compound & symmetry & case & functional & remark & result \\
\hline
α-alumina & - & rhenium at the aluminum position (Re_{Al}), net spin 2 μB at charge 0 and 1 μB at charge -1 & DD-r2SCAN & - & mass-weighted displacement ΔQ between the charge states (0/-1) 1.35 amu^½ Å; largest displacement of an atom between the charge states (0/-1) 0.11 Å \\
anatase TiO2 & I41/amd & Y on Ti's site, net spin 1 μB at charge 0 and 0 μB at charge -1 & HISS & the same atoms are lower as another defect & mass-weighted displacement ΔQ between the charge states (0/-1) 3.10 amu^½ Å; largest displacement of an atom between the charge states (0/-1) 0.26 Å \\
H_i close to the Si(111)–Si3N4 boundary & - & 0.3 Å into the Si from interface 1, bonded to 1 N at charge +1, bonded to 1 Si at charge -1 & HSE06 hybrid DFT & one site in one model; one charge is only metastable; its depth differs with its charge; this method missed its lab check; includes rebonding & mass-weighted displacement ΔQ between the charge states (+1/-1) 9.7 amu^½ Å \\
As_Ga defect near the HfO2-on-GaAs(110) interface & - & 4.9 Å into the GaAs from interface 2, the lower (110) face of GaAs against HfO2, at a site bonded to 4 As & HSE06 hybrid DFT & one site in one model; this method missed its lab check; includes rebonding & mass-weighted displacement ΔQ between the charge states (0/-2) 14.5 amu^½ Å \\
alpha-quartz germanium dioxide & No. 152 & yttrium at the germanium position (Y_{Ge}), net spin 1 μB at charge 0 and 0 μB at charge -1 & HISS & the same atoms are lower as another defect & mass-weighted displacement ΔQ between the charge states (0/-1) 8.98 amu^½ Å; largest displacement of an atom between the charge states (0/-1) 0.79 Å \\
zircon (ZrSiO4) & - & vacancy on the silicon sublattice (V_{Si}), net spin 1 μB at charge -1 and 0 μB at charge -2, in a metastable form at charge -1 & HISS & one charge is never the lowest (negative U) & mass-weighted displacement ΔQ between the charge states (-1/-2) 4.20 amu^½ Å; largest displacement of an atom between the charge states (-1/-2) 0.40 Å \\
α-quartz SiO2 & P3221 & interstitial B, net spin 1 μB at charge +2 and 0 μB at charge +1, in a metastable form at charge +2 & DD-r2SCAN & one charge is never the lowest (negative U) & mass-weighted displacement ΔQ between the charge states (+2/+1) 4.00 amu^½ Å; largest displacement of an atom between the charge states (+2/+1) 0.31 Å \\
beta-Si3N4 & P63/m & C on Si's site next to a vacancy of N, on the N site with 3 Si neighbours at a mean 1.74 Å, net spin 0 μB at charge -1 and 1 μB at charge -2, in a metastable form at charge -1 & DD-r2SCAN & - & mass-weighted displacement ΔQ between the charge states (-1/-2) 1.01 amu^½ Å; largest displacement of an atom between the charge states (-1/-2) 0.12 Å \\
InGaZnO4 (IGZO) & No. 10 & gallium-vacancy pair (Ga_{Zn}–V_{Zn}), with its cations ordered, net spin 1 μB at charge 0 and 0 μB at charge -1 & HISS & one charge is never the lowest (negative U) & mass-weighted displacement ΔQ between the charge states (0/-1) 2.86 amu^½ Å; largest displacement of an atom between the charge states (0/-1) 0.12 Å \\
diamond cubic silicon & No. 227 & zinc-carbon pair (Zn_{Si}–C_{i}), net spin 0 μB at charge 0 and 1 μB at charge -1, in a metastable form at charge -1 & DD-r2SCAN & it has rearranged away from the named sites; the same atoms are lower as another defect & mass-weighted displacement ΔQ between the charge states (0/-1) 2.76 amu^½ Å; largest displacement of an atom between the charge states (0/-1) 0.28 Å \\
wurtzite aluminum nitride & No. 186 & rhenium at the aluminum position (Re_{Al}), net spin 0 μB at charge +4 and 1 μB at charge +3 & HISS & an unsure charge correction & mass-weighted displacement ΔQ between the charge states (+4/+3) 1.25 amu^½ Å; largest displacement of an atom between the charge states (+4/+3) 0.08 Å \\
ordered Hf0.5Zr0.5O2 & No. 7 & aluminum at the hafnium position (Al_{Hf}), net spin 2 μB at charge +1 and 1 μB at charge 0 & DD-r2SCAN & the same atoms are lower as another defect & mass-weighted displacement ΔQ between the charge states (+1/0) 3.96 amu^½ Å; largest displacement of an atom between the charge states (+1/0) 0.42 Å \\
zinc-blende InP & F-43m & Pd on In's site, net spin 2 μB at charge -1 and 1 μB at charge -2 & r2SCAN meta-GGA & the spin is unsure; one charge would lose its carrier to a band & mass-weighted displacement ΔQ between the charge states (-1/-2) 2.87 amu^½ Å; largest displacement of an atom between the charge states (-1/-2) 0.10 Å \\
4H-silicon carbide & No. 186 & carbon-oxygen pair (C_{i}–O_{i}), net spin 0 μB at charge 0 and 1 μB at charge -1, in a metastable form at charge 0 & r2SCAN meta-GGA & - & mass-weighted displacement ΔQ between the charge states (0/-1) 0.72 amu^½ Å; largest displacement of an atom between the charge states (0/-1) 0.06 Å \\
monoclinic hafnium oxide & No. 14 & titanium-vacancy pair (Ti_{Hf}–V_{O}), on the O site with 3 Hf neighbours at a mean 2.08 Å, net spin 1 μB at charge +1 and 2 μB at charge 0 & DD-r2SCAN & - & mass-weighted displacement ΔQ between the charge states (+1/0) 2.80 amu^½ Å; largest displacement of an atom between the charge states (+1/0) 0.20 Å \\
bixbyite In2O3 & Ia-3 & As on O's site, net spin 1 μB at charge +4 and 0 μB at charge +3 & HISS & it has rearranged away from the named sites; one charge is never the lowest (negative U) & mass-weighted displacement ΔQ between the charge states (+4/+3) 4.41 amu^½ Å; largest displacement of an atom between the charge states (+4/+3) 0.30 Å \\
near-interfacial oxygen vacancy in the HfO2/GaN(0001) system & - & 4.7 Å into the amorphous HfO2 from interface 2, the N face, (000-1), of GaN against HfO2, at a site bonded to 3 Hf & HSE06 hybrid DFT & one site in one model; one charge is only metastable; the glass itself may hold the carrier; not converged with the cell's size; a lower structure may be missing; this method missed its lab check; includes rebonding & mass-weighted displacement ΔQ between the charge states (+2/0) 18.4 amu^½ Å \\
extra O atom at an interstitial site near the amorphous Al2O3/amorphous InGaZn4O7 interface & - & 4.4 Å into the amorphous Al2O3 from interface 1, bonded to 3 Al at charge +2, bonded to 4 Al at charge -2 & HSE06 hybrid DFT & one site in one model; the defect moves or rebonds away from this site; this method missed its lab check; includes rebonding & mass-weighted displacement ΔQ between the charge states (0/-2) 22.4 amu^½ Å \\
zinc-blende gallium phosphide & No. 216 & vacancy on the gallium sublattice (V_{Ga}), net spin 3 μB at charge 0 and 2 μB at charge -1 & HISS & the spin is unsure & mass-weighted displacement ΔQ between the charge states (0/-1) 3.39 amu^½ Å; largest displacement of an atom between the charge states (0/-1) 0.25 Å \\
extra O atom at an interstitial site near the amorphous HfO2/amorphous In2O3 interface & - & 1.7 Å into the amorphous HfO2 from interface 2, bonded to 2 In + 1 O at charge +2, bonded to 2 Hf + 1 In at charge -2 & HSE06 hybrid DFT & one site in one model; a metastable level; not converged with the cell's size; its depth differs with its charge; this method missed its lab check; includes rebonding & mass-weighted displacement ΔQ between the charge states (+1/0) 23.0 amu^½ Å \\
rutile tin dioxide & - & carbon at the oxygen position (C_{O}), net spin 0 μB at charge +4 and 1 μB at charge +3, in a metastable form at charge +3 & HISS & it has rearranged away from the named sites; one charge is never the lowest (negative U); the same atoms are lower as another defect; an unsure charge correction & mass-weighted displacement ΔQ between the charge states (+4/+3) 3.34 amu^½ Å; largest displacement of an atom between the charge states (+4/+3) 0.22 Å \\
zinc-blende ZnSe & No. 216 & lead at the zinc position (Pb_{Zn}), net spin 0 μB at charge +2 and 1 μB at charge +1 & DD-r2SCAN & - & mass-weighted displacement ΔQ between the charge states (+2/+1) 2.67 amu^½ Å; largest displacement of an atom between the charge states (+2/+1) 0.12 Å \\
Hf_Si near the o-Hf0.5Zr0.5O2(100)/a-SiO2 interface & - & 1.0 Å into the amorphous SiO2 from interface 2, at a site bonded to 5 O & HSE06 hybrid DFT & one site in one model; involves a charge at which the stack's own anions bond to each other; this method missed its lab check; includes rebonding & mass-weighted displacement ΔQ between the charge states (+2/0) 11.6 amu^½ Å \\
cubic yttrium oxide & No. 206 & nitrogen at the oxygen position (N_{O}), net spin 1 μB at charge +4 and 2 μB at charge +3, in a metastable form at charge +3 & HSE06 hybrid DFT & it has rearranged away from the named sites; one charge is never the lowest (negative U) & mass-weighted displacement ΔQ between the charge states (+4/+3) 2.78 amu^½ Å; largest displacement of an atom between the charge states (+4/+3) 0.16 Å \\